Computed values

Within DFT (r2SCAN), the (Ga_In–Si_In) defect complex in cubic diindium trioxide (charge state +1, at the In site coordinated by 6 O at 2.13–2.23 Å) is found to have a Bader atomic charge at a single In site (distance to defect centre: 2.9 Å) of 1.93 e, a Bader atomic charge at a single O site (distance to defect centre: 2.9 Å) of -1.28 e, a Bader atomic charge at a single O site (distance to defect centre: 3.3 Å) of -1.49 e, an avg. Bader charge (2 O sites, 3.5 Å from defect center) of -1.29 e, a Bader atomic charge at a single O site (distance to defect centre: 3.9 Å) of -1.27 e and a Bader atomic charge at a single In site (distance to defect centre: 3.9 Å) of 1.94 e.
Within RPBE at r2SCAN's lattice, the (v_O–H_i) defect complex in cubic scandium sesquioxide (charge -1, C1 symmetry, local vibrational mode: the 2nd highest of 3) is found to have a vibrational wavenumber in the harmonic approximation using a cell with 80 sites and a single k point of 1025 1/cm.
Within HSE06 on r2SCAN geometries, an O atom (bonded to 2 In, 1 Ga and 1 Zn; 2.97 Å from the defect) at an O vacancy with one H 3.4 Å away (charge -1; as H on metal; the missing O was bonded to 3 In and 1 Zn; the metals nearest to the vacant site are Ga at 1.6 Å, In at 1.7 Å, In at 2.4 Å, Zn at 3.0 Å and In at 3.6 Å) in amorphous 2:1:1 indium-gallium-zinc oxide (remark: such values missed their lab check; a learned potential made the glass; metals trap two of the electrons, and in HSE06 such forms are almost never as stable as charge +1; the sign means little, as η is near 1) is found to have a nuclear quadrupole coupling constant C_Q of ¹⁷O of -1.77 MHz.
the reaction Al(CH3CH(CH2)CH3)* + H* → Al* + CH3CH(CH3)CH3* on Al-terminated D023-ZrAl3(110) was studied in optB88-vdW//rev-vdW-DF2 (remark: this method puts whole depositions too far uphill), where its ΔEr (each adsorbed species calculated separately) equals -0.15 eV.
An O atom (bonded to 2 Ga and 2 Zn at 1.84 to 2.09 Å) in amorphous In-Ga-Zn oxide (In:Ga:Zn = 1:2:1) (defect-free, quenched sample 5) was studied in HSE06 on r2SCAN geometries (remark: such values missed their lab check; a learned potential made the glass), where its nuclear quadrupole coupling constant C_Q of ¹⁷O equals -2.72 MHz.
Within DFT (r2SCAN), V_As near the HfO2/GaAs(110) interface (depth 0.9 Å into GaAs from interface 1 (top GaAs(110)/HfO2 interface), bonded to 3 Ga and 1 Hf) (remark: one site in one model; includes a wider rearrangement of the stack; not converged with the cell's size; the same calculation in HSE06 missed its lab check) is found to have a U_eff (q = +2) of -1.05 eV, a U_eff (q = +1) of 1.54 eV and a U_eff (q = 0) of -0.26 eV.
Within DFT (r2SCAN), C diffusion along the coincidence interface of Mo(001) with TiN(001) (coincidence-site match of 8:9 surface cells, θ = 45°, TiN strain -0.7%, -0.7%) (remark: this method missed its lab check; an idealized interface) is found to have an E(substitutional C) − E(most stable C state there) of 1.30 eV and an energy of the C interstitial relative to the lowest-energy C configuration there of 0.00 eV.
Within BEEF-vdW on rev-vdW-DF2 geometries, an ordered monolayer of the carboxylic acid C11H5F17O2 (R-COOH → RCOO* + H*, R = 1H,1H,2H,2H-perfluorodecyl, H* on a surface anion) on pristine (110) surface of rutile TiO2 (Γ = 2.61 molecules nm⁻², 1/cell) (remark: not checked against measurements; sensitive to the slab's thickness) is found to have a monolayer formation energy per molecule from the uncoated substrate and the vapor (negative values favorable) of -2.11 eV.
Within r2SCAN on HSE06 geometries, the (Zn_Al–Zr_Al) defect complex in wurtzite aluminium nitride (P6_3mc) (charge -1, spin 1/2, about Cs symmetry, nucleus: Zr with 5 N at 1.99 to 2.70 Å, part of the defect and with the most spin) (remark: not checked against measurements) is found to have a ⁹¹Zr nuclear quadrupole coupling constant (NQCC) of -25.0 MHz.
Within DFT (r2SCAN), Ni_i in cubic boron nitride (BN) (F-43m) (most stable configuration on the diffusion path) (remark: not checked against measurements) is found to have a V_rel (q = 0) of 15.5 Å3.
Within r2SCAN+rVV10, a 3-atom Sb cluster supported on H-covered Ru(0001) (one full layer of H, all in fcc hollows) (putative global minimum, unreacted with the surface) (remark: this method missed its lab check; includes the adatoms' reaction with the surface's H) is found to have an average adatom–adatom binding energy per atom of the cluster, isolated-adatom reference (positive = attractive) of -0.07 eV and an adatom detachment energy (one atom, final state an isolated adatom) of -0.16 eV.
Within PBEsol ΔSCF on r2SCAN+rVV10 geometries, a surface Si atom (bonded to 3 N, and to C of the adsorbate; 0.1 Å below the adsorbate-free surface's top heavy atom) beside the adsorbed product of the step AlMe2(OiPr) → AlMe(OiPr)* + Me* on bare β-Si3N4(0001) (coverage 0.67 per nm²) (remark: its lab check passed, but had no case like this; the surface is metastable, as it has a lower form; the product may have lower forms) is found to have a BE(Si 2p3/2) relative to E_vac of the surface prior to adsorption (single-line experimental calibration) of 106.56 eV and a Si 2p3/2 BE shift from the substrate signal of -0.16 eV.
Within r2SCAN+rVV10, a shorted capacitor of wurtzite Zn0.67Mg0.33O (0001) between Mo(110) electrodes (8 cation planes thick, ordered alloy with zigzag chains of the rarer cation, bcc Mo strained to fit the film, single domain, at the interface that the polarization points away from) (remark: not checked against measurements; the electrode is strained by up to 5.3%; an interface reacted) is found to have a film–electrode spacing, measured from the outermost cations to the first electrode plane of 2.59 Å, an interface-plane rumpling on the electrode side of 0.44 Å, a total Bader charge in the interface-side half of the electrode slab of 5.52 e/nm², an average net Bader charge of the outermost O in the film of -1.29 e and a maximum O–cation rumpling at the film's termination (positive for O outward) of 1.24 Å.
The reaction O-H* + SiH3(NiPr2) → O-SiH3* + HNiPr2 (first ligand exchange) on (0001) face of 4H-SiC with one OH bound to each top Si atom (periodic surface cell, 0.98 nm²) was studied in ωB97M-V//r2SCAN+rVV10 with a CCSD(T) cluster correction (remark: not checked against measurements; on the hexagonally stacked one of this polytype's two terraces; the by-product is still bonded), where its product-complex energy relative to the separated reactants (products adsorbed, not yet desorbed) equals -0.35 eV.
Within DFT (r2SCAN), diffusion of the pair of substitutional P and a vacancy on Si sites along the (112)[1-10] symmetric tilt grain boundary in C11b WSi2 (remark: not checked against measurements) is found to have a migration barrier along [1-10] of 2.24 eV, a migration barrier along [11-1] of 2.67 eV, a lowest activation energy for migration along the boundary minus that in the bulk of 1.27 eV and a migration barrier in the easiest direction minus the bulk's, plus the segregation energy of -0.62 eV.
Co in solid solution in orthorhombic titanium disilicide (TiSi2) (Cmcm) (chemical-potential range limited by precipitation of the pure elements or by vacancies forming spontaneously, without other compounds as competing phases) was studied in DFT (r2SCAN) (remark: this method missed its lab check; this route is in doubt), where its activation energy for Ti-vacancy-mediated diffusion at equilibrium under Ti-rich conditions, referenced to the most stable site equals 9.55 eV and its activation energy for Ti-vacancy-mediated diffusion at equilibrium under Si-rich conditions, referenced to the most stable site equals 6.34 eV.
The etch step Cl2(g) → Cl (held as an anion, near the surface but with no covalent bond to it) + Cl (on the site's own Si and its neighbour Si), with the surface's Si-Si (the named bond) parted (the first reaction of Cl2 near the Si-Si dimer bond of (*Si)2(*SiCl)SiCl; biaxially strained by -2%) on Si(100)(2×1) with two Cl atoms per dimer (one on each Si) (supercell cross-section 1.14 nm²) was studied in RPBE//r2SCAN+rVV10 (remark: not checked against measurements), where its E_ads of the reactant (negative if bound) equals 0.12 eV and its reaction energy from separated reactants to product equals 1.03 eV.
Within PBE0-D3(BJ)/SMD//B3LYP-D4, the reaction in which H2SO5 in water oxidizes the silicon–germanium bond of the SiGe model cluster SiH(OH)2-GeH3 (multi-step oxidation pathway, 3 extra explicit waters, 1 mol L⁻¹ pre-associated etchant) (remark: this method missed its lab check; ωB97M-V's barriers for Ge and SiGe are far above those from measured etch rates) is found to have a Gibbs energy of activation at 25 °C taken as the largest increase from the reactants or any preceding minimum of 61.6 kJ mol⁻¹ and a base-10 logarithm of the per-bond Eyring rate in s⁻¹ at 25 °C and a pre-associated etchant concentration of 1 mol L⁻¹ of 2.0.
Within r2SCAN ΔSCF on r2SCAN+rVV10 geometries, a surface Zr atom (bonded to 6 O, and to Co of the adsorbate; 1.1 Å below the adsorbate-free surface's top heavy atom) beside intact adsorbed CoCp(CO)2 on clean (-111) face of ZrO2 in the monoclinic phase (adsorption density 0.75 nm⁻²) (remark: its lab check passed, but had no case like this; less sure for a transition metal in a compound) is found to have an initial-state part of BE(Zr 3d5/2) − BE(substrate Zr 3d5/2) of 0.08 eV.
A surface Ru atom (bonded to 6 Al and 4 Ru, and to 2 C of the adsorbate; 0.2 Å above the adsorbate-free surface's top heavy atom) beside intact adsorbed CoCp2 on clean (110) surface of RuAl (adsorption density 1.00 nm⁻²) was studied in RPBE ΔSCF on r2SCAN+rVV10 geometries (remark: its lab check passed, but had no case like this; partly dissociated, with a bond stretched by over 18%; may be in another magnetic state; at best metastable, as a reacted form is lower), where its Ru 3d5/2 BE shift from the substrate signal equals 0.33 eV.
interstitial hydrogen in amorphous indium niobium oxide (In:Nb = 5:1) (q = -1, hydroxyl site: O coordinated by In (2.10 Å), In (2.16 Å), next O 1.49 Å away from H) was studied in DFT (r2SCAN) (remark: a learned potential made the glass; this method's wavenumbers just missed their lab check), where its O-H stretching mode frequency (harmonic) equals 2604 1/cm, its R_O-H equals 1.022 Å and its QTAIM charge of H equals 0.62 e.
The reaction Si-O + H2 → Si-H + H-O of one molecule with one Si-O bond in Si4O5N2 (amorphous) (one Si–O–Si linkage of 94° picked for low TS energy, reacting bond 1.69 Å, with 3 N and 1 O on the attacked Si and 2 Si on the leaving O) was studied in transition-state theory on r2SCAN+rVV10 (remark: not checked against measurements; a learned potential made the glass; other bonds change too; no tunnelling or back reaction), where its decadic logarithm of the kinetic prefactor in s⁻¹ with the zero-point vibrational term at 25 °C equals 10.8, its intrinsic rate constant at 400 °C with the molecule in place at the bond (log10 of the value in s⁻¹) equals -1.0, its lg r at 400 °C (reaction frequency r per bond in s⁻¹, gas uptake equilibrated at 1 bar) equals -5.6, its decadic logarithm of the kinetic prefactor in s⁻¹ with the zero-point vibrational term at 400 °C equals 11.0, its intrinsic rate constant at 900 °C with the molecule in place at the bond (log10 of the value in s⁻¹) equals 4.1 and its lg r at 900 °C (reaction frequency r per bond in s⁻¹, gas uptake equilibrated at 1 bar) equals -0.4.
Within DFT (r2SCAN), cleavage through a sheet of Si on Mo sites in the (100) plane of Mo (Im-3m) (2.52 Si per nm² or 1 per 4 primitive cells of the plane, neutral cell, cut between atomic planes 1.58 Å apart) (remark: r2SCAN probably overstates the clean faces' magnetism) is found to have an unrelaxed separation energy at an opening displacement of 2.2 Å of 5.943 J m⁻² and a decohesion energy for complete rigid separation of 6.946 J m⁻².
Within HSE06 on r2SCAN geometries, an O atom (bonded to 2 Ga; to 3 Ga without the defect; 1.80 Å from the defect) at interstitial H (charge +1; as a hydroxyl; nearest metals Ga at 2.4 Å, Ga at 2.4 Å, Ga at 2.4 Å, Ga at 2.5 Å and Ga at 2.9 Å) in gallium zinc oxide (amorphous, 5 Ga per 1 Zn) (remark: such values missed their lab check; a learned potential made the glass; the sign means little, as η is near 1) is found to have a nuclear quadrupole coupling constant C_Q of ¹⁷O of -4.01 MHz.